First-principles data

| formula | space group | system | method | wavenumber of the lowest-lying optical phonon at the Brillouin zone centre (negative if imaginary) [1/cm] |
|---|---|---|---|---|
| ordered Cd0.4Hg0.4Zn0.2S | No. 119 | - | PBEsol0 | 29.74 |
| ordered Zn0.5Cd0.5Ga2O4 | No. 12 | under +3.6% shear between [001] and [010] | GGA-PBEsol | 71.75 |